Cr₂Pt₃ in I4/mmm
functional: DFT-PBEsol
transverse speed of sound in a polycrystal: 2.907 km/s
elastic Debye temperature: 405.0 K

In₃Ga₂Al₂N₇ in I-4m2
functional: DFT-PBEsol
transverse speed of sound in a polycrystal: 3.634 km/s
elastic Debye temperature: 517.5 K